MoMn2Al (space group Fm-3m)
functional: HSE
remark: doubtful
mean density of states in a window of roughly ±0.2 eV centred on E_F: 0.370 states/eV per atom
spin polarization near the Fermi level: -38.60 %
maximum local spin moment: 3.814 μ_B

Ba2Sr2ZnAu (space group P-4m2)
functional: MACE-MPA-0 (machine-learned potential)
E_f: -0.26 eV per atom

tetragonal Fr2AgCl5 (space group P4/mmm)
functional: r²SCAN
second-order elastic constant C33: 24.18 GPa
second-order elastic constant C44: 8.29 GPa
Poisson's ratio ν_H in the Hill approximation: 0.264
aggregate compressional wave velocity V_P: 2.188 km/s
transverse elastic wave velocity in the polycrystal: 1.239 km/s
θ_D from the mean sound velocity: 125.1 K

tetragonal BaMn2NAs (space group I4mm)
functional: GGA-PBEsol
mean density of states in a window of roughly ±0.2 eV centred on E_F: 0.540 states/eV per atom
spin polarization near the Fermi level: -24.52 %
G_H: 41.81 GPa
Hill-averaged Young's modulus: 109.9 GPa
second-order elastic constant C11: 179.8 GPa
second-order elastic constant C12: 88.80 GPa

AlB2-type tantalum diboride
functional: rev-vdW-DF2
remark: without LO-TO splitting
highest optical phonon frequency at Γ: 792 1/cm

tetragonal Ag2GaScS4 (space group I-4)
functional: HSE
remark: doubtful: it includes the strain energy of another functional's geometry
E_f: -0.95 eV per atom

tetragonal BaZnGa2Al (space group I-4m2), uniaxial [001] strain of -1%
functional: HSE
remark: without LO-TO splitting
highest optical phonon frequency at Γ: 252 1/cm

InGaAlSb2As (space group Cc)
functional: HSE
mean As–neighbor distance (4 nearest neighbors): 2.535 Å
mean Sb–neighbor distance (4 nearest neighbors): 2.715 Å

orthorhombic GeSi3 (space group Cmcm)
functional: HSE
theoretical minimum direct band gap: 1.164 eV

monoclinic MgCd2C3N6 (space group C2/m)
functional: PET-OMAD-S (machine-learned potential)
G_H: 25.03 GPa
Hill-averaged Young's modulus: 69.03 GPa
highest phonon frequency at q = 0 for the cell used in the calculation: 2055 1/cm
mixing enthalpy with respect to R-3m MgCN2 and R-3m CdCN2: 0.305 meV atom⁻¹
Poisson's ratio ν_H in the Hill approximation: 0.379
aggregate compressional wave velocity V_P: 5.559 km/s

Ir5Al4Ge (space group P4/mmm)
functional: HSE
volume: 13.6 Å³ per atom

rhombohedral LuIn3GaN5 (space group R3m)
functional: PET-OMat-S (machine-learned potential)
G_H: 51.66 GPa
Hill-averaged Young's modulus: 136.1 GPa
second-order elastic constant C11: 209.2 GPa
second-order elastic constant C12: 86.85 GPa
second-order elastic constant C13: 70.01 GPa
second-order elastic constant C33: 245.2 GPa